First-principles data

RPBE at r2SCAN's lattice run on zinc-blende GaAs in F-43m, Be on Ga's site next to Si on Ga's site, charge 0, Cs symmetry, local vibrational mode: the 3rd highest of 6 finished: harmonic vibrational frequency (64-site supercell, single k-point) = 454 1/cm